First-principles data

| Compound | Symmetry | System | Functional | Result |
|---|---|---|---|---|
| Ga2AlPAs2 | P3m1, trigonal | Te on the As site (TeAs) (next to 4 Ga), 1 in 8 | PET-OMat-S (machine-learned potential) | substitution energy 0.53 eV |
| TiSeTe | P3m1, trigonal | two-dimensional (2D) nanosheet, 2 layers | DFT (LDA) | cleavage energy Ecl 0.28 J/m^2 |